Simulation summary

| Compound | System | Theory | Shortest adsorbate-to-substrate Ru–Al bond distance [Å] | Nearest-neighbor distance from adsorbate Ru to surface Ru [Å] | r<sub>max</sub>(Ru–C), adsorbate-internal bonds [Å] | Carbon–carbon bond length in the adsorbate [Å] |
|---|---|---|---|---|---|---|
| Ru(tmm) adsorbed on Al-terminated RuAl(100) | tmm: trimethylenemethane | rev-vdW-DF2 | 2.41 | 2.78 | 2.24 | 1.44 |